Computed values

According to r2SCAN + T-matrix and Boltzmann transport, interstitial Na in MgO [Fm-3m] (charge +1, no free-carrier scattering, 1e20 defects/cm³, 300 K, relaxation-time approximation) (remark: this method missed its lab check on dopants that give free carriers; the defect's scattering is probably a little low; may not be converged in the phonon mesh) has a frequency up to which the spectral thermal conductivity integrates to 50% of κ_lat of 6.3 THz and a phonon mean free path Λ corresponding to a normalized cumulative thermal conductivity of 50% of 25 nm. At the DD-PBE0 on HSE06 geometries level, the (H_i + F_O) complex in hafnon (hafnium orthosilicate) (-1 charge state, S = 1/2, symmetry close to C1) (remark: this charge is never the stable one) shows a summed spin population Σρ(F) of 0.03 electrons, a summed spin population Σρ(H) of 0.08 electrons, a summed spin population Σρ(Hf) of 0.65 electrons, a summed spin population Σρ(O) of 0.20 electrons and a summed spin population Σρ(Si) of 0.04 electrons.